Simulation summary

## HfZrMoN3 [No. 187]
HSE results
calculated energy gap: 0.0 eV

## In2Ga2PAs3 [P3m1], +3.6% uniaxial strain along [0001], other dimensions held
HSE results
calculated energy gap: 0.2 eV

## Sr2InRh3O8 [R3m]
HSE results
enthalpy of formation: -1.6 eV atom⁻¹

## Fe3Al [Fm-3m]
MEAM (force field) results
mean atomic volume: 12 Å3/atom